{"formula": "SmOsGe3", "sg": "I4mm", "case": "using the LaOsGe3 cell parameters", "xc": "r2SCAN", "density of states N(E) averaged over approximately EF ± 0.2 eV [states/eV per atom]": 0.843, "spin polarization around the Fermi energy [%]": 53.77, "maximum spin magnetic moment on a single atom [μB]": 5.286}
{"formula": "CaCu5", "sg": "F-43m", "case": "using the LaCu5 cell parameters", "xc": "HSE06", "density of states N(E) averaged over approximately EF ± 0.2 eV [states/eV per atom]": 0.386}
{"formula": "ScNi5", "sg": "F-43m", "xc": "WC", "density of states N(E) averaged over approximately EF ± 0.2 eV [states/eV per atom]": 1.466}
{"formula": "D022 VPd3", "sg": "I4/mmm", "case": "+4.5% shear strain between [100] and [001]", "xc": "PBEsol+SOC", "density of states N(E) averaged over approximately EF ± 0.2 eV [states/eV per atom]": 0.857, "maximum spin magnetic moment on a single atom [μB]": 0.489, "maximum absolute m_orb over all atomic sites [μB]": 0.005}
{"formula": "BaPdCdGa", "sg": "R3m", "xc": "LDA", "density of states N(E) averaged over approximately EF ± 0.2 eV [states/eV per atom]": 0.620, "⟨vF⟩ [10⁵ m/s]": 4.843}
{"formula": "Pt4Si3Ge", "sg": "Pm", "xc": "TASK", "density of states N(E) averaged over approximately EF ± 0.2 eV [states/eV per atom]": 0.209}
{"formula": "In2SnBi2", "sg": "C2/m", "case": "(100) in-plane biaxial strain of -0.5%", "xc": "optB86b-vdW", "remark": "doubtful", "density of states N(E) averaged over approximately EF ± 0.2 eV [states/eV per atom]": 0.457}
{"formula": "MgLaAl2", "sg": "P4/mmm", "xc": "HSE06", "density of states N(E) averaged over approximately EF ± 0.2 eV [states/eV per atom]": 0.301, "G_Hill [GPa]": 45.98, "Hill-averaged Young's modulus [GPa]": 108.4, "single-crystal elastic constant C11 [GPa]": 107.2, "single-crystal elastic constant C12 [GPa]": 18.73, "single-crystal elastic constant C13 [GPa]": 35.38}
{"formula": "MgTaIr2", "sg": "Pmmm", "xc": "HSE06", "density of states N(E) averaged over approximately EF ± 0.2 eV [states/eV per atom]": 0.370, "⟨vF⟩ [10⁵ m/s]": 5.744, "G_Hill [GPa]": 105.8, "Hill-averaged Young's modulus [GPa]": 269.7, "Voigt-Reuss-Hill Poisson ratio ν_VRH": 0.275, "longitudinal sound velocity vl (polycrystalline) [km s⁻¹]": 4.639}
{"formula": "Y2Co2Te", "sg": "P-6m2", "xc": "PBEsol", "density of states N(E) averaged over approximately EF ± 0.2 eV [states/eV per atom]": 0.921, "spin polarization around the Fermi energy [%]": -44.03, "G_Hill [GPa]": 43.83, "Hill-averaged Young's modulus [GPa]": 113.9, "single-crystal elastic constant C11 [GPa]": 154.2, "single-crystal elastic constant C12 [GPa]": 70.82}
{"formula": "ordered Zr0.5Ti1.5BS", "sg": "P3m1", "xc": "optB88-vdW", "density of states N(E) averaged over approximately EF ± 0.2 eV [states/eV per atom]": 0.529}
{"formula": "Au3Cu", "sg": "I4/mmm", "xc": "optB88-vdW", "density of states N(E) averaged over approximately EF ± 0.2 eV [states/eV per atom]": 0.289, "⟨vF⟩ [10⁵ m/s]": 11.25}
{"formula": "Mg4CuGa", "sg": "I422", "xc": "r2SCAN+SOC", "density of states N(E) averaged over approximately EF ± 0.2 eV [states/eV per atom]": 0.350}
{"formula": "ZrSnS2Te2", "sg": "P3m1", "case": "ε = +1.5% along [11-20], all other strain components zero", "xc": "HSE06+D3(BJ)", "density of states N(E) averaged over approximately EF ± 0.2 eV [states/eV per atom]": 0.076, "E(ε) − E(0) [meV per atom]": 1.578, "uniaxial stress (tension positive) [GPa]": 1.332}
{"formula": "PdNi2Al", "sg": "P4/mmm", "xc": "HSE03", "density of states N(E) averaged over approximately EF ± 0.2 eV [states/eV per atom]": 0.255, "spin polarization around the Fermi energy [%]": 4.74, "maximum spin magnetic moment on a single atom [μB]": 0.771}
{"formula": "NbW2Au3", "sg": "P4/mmm", "case": "using the NbW2Ir3 cell parameters", "xc": "rev-vdW-DF2", "density of states N(E) averaged over approximately EF ± 0.2 eV [states/eV per atom]": 0.930}
{"formula": "VWS2Te2", "sg": "P3m1", "xc": "r2SCAN", "density of states N(E) averaged over approximately EF ± 0.2 eV [states/eV per atom]": 0.159, "spin polarization around the Fermi energy [%]": 28.83, "maximum spin magnetic moment on a single atom [μB]": 1.030}
{"formula": "BaNiCu2", "sg": "R-3m", "xc": "WC", "density of states N(E) averaged over approximately EF ± 0.2 eV [states/eV per atom]": 0.558, "⟨vF⟩ [10⁵ m/s]": 4.518}
{"formula": "TaRh", "sg": "P4/mmm", "xc": "HSE12", "density of states N(E) averaged over approximately EF ± 0.2 eV [states/eV per atom]": 0.598, "⟨vF⟩ [10⁵ m/s]": 7.573}
{"formula": "La2PtAl3", "sg": "R-3m", "case": "at a pressure of 2 GPa", "xc": "r2SCAN", "density of states N(E) averaged over approximately EF ± 0.2 eV [states/eV per atom]": 0.490}
{"formula": "VRuCoSi3", "sg": "R3m", "case": "(0001) in-plane biaxial strain of -1%", "xc": "AM05", "density of states N(E) averaged over approximately EF ± 0.2 eV [states/eV per atom]": 0.609}
{"formula": "Sc3Pd2Au", "sg": "P4/mmm", "xc": "r2SCAN+rVV10", "density of states N(E) averaged over approximately EF ± 0.2 eV [states/eV per atom]": 0.634}
{"formula": "LaZrCo2Si2", "sg": "P-3m1", "xc": "HSE12s+SOC", "density of states N(E) averaged over approximately EF ± 0.2 eV [states/eV per atom]": 0.416}
{"formula": "TaSe2", "sg": "R-3m", "case": "(0001) in-plane biaxial strain of +2%", "xc": "HISS", "density of states N(E) averaged over approximately EF ± 0.2 eV [states/eV per atom]": 0.494, "⟨vF⟩ [10⁵ m/s]": 5.684}